First-principles data

wurtzite GaN [P63mc], As on N's site next to Cd on Ga's site, charge 0, spin 1/2, about Cs symmetry, nucleus: Ga with 3 N at 1.92 to 1.94 Å and 1 As at 2.27 Å, 2.27 Å from the atom with the most spin, mean of 2 alike by PBEsol on HSE06 geometries => e²qQ/h for ⁶⁹Ga 12.0 MHz, Voronoi atomic spin population ρ 0.011 electrons